Compound	Case	Method	Remark	Result
B1 hafnium nitride	geometry optimized at the r²SCAN level	r²SCAN	-	ballistic-limit conductance per cross-sectional area, current crossing the (001) plane 1.07 ×10¹⁵ S/m²; ballistic-limit conductance per cross-sectional area, current crossing the (110) plane 1.16 ×10¹⁵ S/m²; ballistic-limit conductance per cross-sectional area, current crossing the (111) plane 1.19 ×10¹⁵ S/m²
ZnO (zinc oxide)	Cl interstitial	HSE	a lower state may be missing; this method missed its lab check	most positive stable charge 1 e; q_min (lowest stable charge state) -1 e
gas-phase dissociative ionization e⁻ + SeMe(SiH3) → Se(SiH3) + CH3⁺ + 2 e⁻	-	B2GP-PLYP-D3(BJ)//ωB97X-D3(BJ)	not checked against measurements	thermochemical threshold E_th(0 K) 12.35 eV
Si (silicon)	complex formed by Zn on a lattice site and Zn on a lattice site, charge +1, spin 1/2, about C2h symmetry, nucleus: Si with 4 Si at 2.35 to 2.36 Å, 3.82 Å from the atom with the most spin, mean of 2 alike	PBEsol on HSE06 geometries	probably depends on the cell's size; sensitive to the k-mesh; the isotropic part lacks core polarization	A_iso(²⁹Si) -3.64 MHz; silicon-29 dipolar hyperfine coupling constant (A∥ − A_iso)/2 -2.02 MHz
amorphous InGaZnO₄	In atom (bonded to 5 O; 3.04 Å from the defect) at interstitial H (charge +1; as a hydroxyl; nearest metals Ga at 2.3 Å, In at 2.7 Å, In at 2.8 Å, Ga at 2.8 Å and In at 3.0 Å)	r²SCAN	not checked against measurements; a learned potential made the glass; without the cell's charged background, about 0.2 eV higher per unit of positive charge; with the core hole its sign may differ	initial-state chemical shift of the In 1s binding energy from its mean in the defect-free film 0.34 eV; initial-state In 1s core-level binding energy shift relative to the same atom in the defect-free structure 0.19 eV
amorphous ternary oxide containing gallium and zinc in a mole ratio of 1 to 2	Zn atom (bonded to 4 O; 2.78 Å from the defect) at an O vacancy (charge +2; the missing O was bonded to 2 Ga and 2 Zn; nearest metals Ga at 2.1 Å, Zn at 2.4 Å, Zn at 2.8 Å, Ga at 3.0 Å and Zn at 3.4 Å)	r²SCAN	such values missed their lab check; a learned potential made the glass; includes a lasting rearrangement of the glass	electric quadrupole interaction constant C_Q(⁶⁷Zn) 30.0 MHz; quadrupolar asymmetry parameter η_Q 0.41
Si–O bond cleavage by aqueous OH⁻ at Si(OH)₂-O in the Si(OH)₂O(SiH₂O) ring (a cluster model of strained SiO₂)	with 3 extra explicit water molecules and 1 M etchant, via an associative route other than the lowest route identified	DLPNO-CCSD(T)/CBS//B3LYP-D4 plus ωB97M-V/SMD solvation	this method missed its lab check	Gibbs energy of activation at 25 °C taken as the largest increase from the reactants or any preceding minimum 47.1 kJ mol⁻¹
AlN (aluminum nitride)	Ru-for-Al substitution, overall spin moment 0 μB when the defect charge is +1, 1 μB when it is 0	r²SCAN	this method missed its lab check	E(+/0) - E_VBM 2.31 eV; E_CBM - E(+/0) 2.60 eV
romarchite (tin monoxide)	Al-for-Sn substitution, each chemical potential set to the energy per atom of the pure element	rev-vdW-DF2 with HSE06 band edges	an unsure finite-size correction; not checked against measurements	formation energy ΔE_f with the Fermi level at the center of the bandgap -1.69 eV; equilibrium charge state for a mid-gap Fermi level 1 e
gas-phase dissociative ionization e⁻ + Si(iPr)F2 → SiF2⁺ + iPr + 2 e⁻	-	CCSD(T)//ωB97X-D3(BJ)	not checked against measurements	thermochemical threshold E_th(0 K) 12.24 eV
gaseous OsOCl2	name: dichlorooxoosmium	ωB97X-D3(BJ)	-	zero-point energy 0.154 eV
adsorbed B₂H₆ on clean Pnma NiSi(010), with b the shortest cell edge	coverage 0.89 per nm², reacted: split into B2H5 (on Ni and Si) and H (on Si), 1 B-H bond opened	vdW-DF2	not checked against measurements; the thin slab distorts; the surface is metastable, as it has a lower form; other products may be lower	adsorption energy with surface reaction, referenced to the gas-phase molecule (exothermic negative) -0.56 eV